DFT results

At the r²SCAN level, Hf2TiS3 (P-62c) shows a highest Γ-point phonon frequency of the simulation cell of 375.8 cm-1 and an enthalpy of mixing ΔH_mix from the P-6m2 end members TiS and HfS of 12.70 meV per atom.
According to DFT-LDA, RuTiGe (#187) has an ab-plane ρ × λ of 9.121 10⁻¹⁶ Ω m² and a ρ × λ parallel to the c axis of 7.630 10⁻¹⁶ Ω m².
At the r2SCAN+rVV10 level, Pb2AlNbO6 (Fm-3m) shows a heat of formation of -2.4 eV atom⁻¹.
According to HLE17, SnBi2PbO6 (#146) has an electron effective mass of 1.07 m₀.
According to HSE, TiVSi (#139) has a heat of formation of -0.4 eV atom⁻¹.
According to PET-OMAD-S (machine-learned potential), In2Al2PSb3 (P3m1) has a heat of formation of -0.1 eV atom⁻¹.
At the r²SCAN level, FeEu2H6 (#225) shows a lowest optical phonon frequency at Γ (imaginary shown as negative) of 105.3 cm-1.
According to mBJ, In2GeTe (#122) has an electron effective mass of 0.04 m₀.
According to MACE-MPA-0 (machine-learned potential), ReFeNb10 (#139) has an arithmetic mean of the Voigt and Reuss shear moduli of 37.31 GPa, a modulus of elasticity (Hill average) of 105.5 GPa, a C11 of 254.7 GPa, a C12 of 212.1 GPa, a C13 of 144.0 GPa and a C33 of 316.1 GPa.
According to HSE, AuPtAg2Ba (#107) (in the BaMg2PtAu lattice) has a theoretical band gap Eg of 0.0 eV.
According to SevenNet-0 (machine-learned potential), CuLiAu6Sc4 (#107) has a volume of 18 Å³ per atom.
As measured, IrNb (phase not stated) has a band gap of 0 eV (a metal, no gap). At the HSEsol level, IrNb (#11) shows a theoretical band gap Eg of 0.0 eV.
At the r2SCAN+rVV10 level, tungsten dioxydichloride (WO2Cl2) (#26) ((100) plane strained biaxially by -3%) (remark: without LO-TO splitting) shows a highest Γ-point phonon frequency of 1062 cm-1.
According to r²SCAN, Mg2SiGeAs4 (#82) has a volume of 24 Å³ per atom.
According to r²SCAN, Ga2CuLiSe4 (#121) has a theoretical band gap Eg of 0.9 eV.
According to DFT-LDA, Al2Ag2MgBa (#164) has a density of states within about 0.2 eV of the Fermi energy of 0.505 states/eV per atom.